Simulation summary

* ion-pair production in the gas phase (e + Mo(CF3)Cl5 → CF3⁺ + MoCl5⁻ + e): r2SCAN-D4//ωB97X-D3(BJ) (remark: not checked against measurements) Eth (thermochemical, 0 K) 5.75 eV
* Cu (111), bare, reaction C2F3O2* → CF3* + CO2 at a full inhibitor layer of CF3COOH (bound by CF3COOH → C2O2F3* + ½ H2; 6.1 per nm²), 1.48 nm² cell: optB88-vdW//r2SCAN+rVV10 (remark: r2SCAN+rVV10 missed its lab check on layers' densities and losses; other bonds change too; the gaseous product is hardly bound there) ΔEr (products adsorbed on the surface) 2.09 eV